Calculated properties

At the r²SCAN level, monolayer CuInP2Se6 with a CuInP2S6-type structure (at -2% biaxial strain, uniform polarization reversal at fixed lattice) (remark: not checked against measurements) shows a polarization reversal barrier of 99.28 meV per 10-atom cell.